an isolated pair of neutral La and Re atoms, lowest electronic state found | scalar-relativistic r2SCAN | HOMO level at 0.9 Å separation -2.53 eV | HOMO level at 1 Å separation -2.70 eV | HOMO level at 1.1 Å separation -3.58 eV | HOMO level at 1.2 Å separation -5.05 eV | HOMO level at 1.3 Å separation -5.03 eV | HOMO level at 1.4 Å separation -4.39 eV